Computed values

crystal, case, method, remark, stable charge with the Fermi level at the VBM of amorphous InGaZn4O7 [e], stable charge with the Fermi level at the CBM of amorphous InGaZn4O7 [e]
W_Zn-H complex near the a-HfO2/a-InGaZn4O7 interface, 2.7 angstroms inside the InGaZn4O7 (amorphous) from interface 1, HISS, one site in one model; shallow levels aren't counted; includes a wider rearrangement of the stack; its depth differs with its charge, 5, 2